DFT results

r²SCAN run on Si dangling bond (backed by two Si and one O) near the interface of SiO2 on Si(001) (model 3), in the silicon, 0.8 Å away from interface 2 (remark: one site in one model; one charge is only metastable; the same calculation in HSE06 failed its lab check) finished: transition level above valence band of Si (0/-1) = 1.11 eV
TASK run on nitrogen vacancy near the Si4O5N2/Si(001) interface, 2.1 Å from interface 1 in a-Si4O5N2, coordinated by 3 Si (remark: one site in one model; the defect moves or rebonds away from this site; includes a wider rearrangement of the stack; not converged with the cell's size; the same calculation in HSE06 missed its lab check) finished: transition level above valence band of Si (0/-1) = 0.71 eV
HISS run on Si dangling bond (backed by three Si) near the interface of HfO2/nitrided SiO2 on Si(001), interface 1 (SiO2 on the upper Si(001) face), 1.1 Å into the Si (remark: one site in one model; the same calculation in HSE06 failed its lab check) finished: transition level above valence band of Si (+1/0) = 0.56 eV, transition level above valence band of Si (0/-1) = 1.05 eV
HISS run on a Si dangling bond (backed by two Si and one O) with Sb in place of the Si near the interface of HfO2 on Si(001), 0.5 Å into the Si from interface 1, the upper (001) face of Si against HfO2 (remark: one site in one model; one charge is only metastable; the same calculation in HSE06 missed its lab check) finished: transition level above valence band of Si (0/-1) = 1.42 eV
r²SCAN run on nitrogen vacancy near the Si3N4/Si(001) interface, 2.4 Å from interface 1 in a-Si3N4, coordinated by 3 Si (remark: one site in one model; includes a wider rearrangement of the stack; not converged with the cell's size; the same calculation in HSE06 missed its lab check) finished: transition level above valence band of Si (+1/-1) = 0.53 eV
HSE06 run on H interstitial at the interface of coherently strained Si0.75Ge0.25 on Si(001), 1.3 Å from interface 1 into the Si, q = +1: bonded to 2 Si, q = -1: bonded to 1 Si (remark: one site in one model; a metastable level; this method missed its lab check) finished: transition level above valence band of Si (0/-1) = 0.64 eV, transition level below conduction band of Si (0/-1) = 0.49 eV
HSE06 run on O vacancy near the interface of Hf0.5Zr0.5O2/SiO2 on Si(001), 4.7 Å into the amorphous Hf0.5Zr0.5O2 from interface 3, the second interface of SiO2 with Hf0.5Zr0.5O2, at a site bonded to 2 Hf + 1 Zr (remark: one site in one model; one charge is only metastable; the glass itself may hold the carrier; includes a wider rearrangement of the stack; not converged with the cell's size; a lower structure may be missing; this method missed its lab check) finished: transition level above valence band of Si (+2/+1) = 1.40 eV, transition level below conduction band of Si (+2/+1) = -0.27 eV, transition level above valence band of amorphous Hf0.5Zr0.5O2 (+2/+1) = 4.62 eV, transition level below conduction band of amorphous Hf0.5Zr0.5O2 (+2/+1) = 0.69 eV, transition level above valence band of amorphous SiO2 (+2/+1) = 5.26 eV, transition level below conduction band of amorphous SiO2 (+2/+1) = 2.21 eV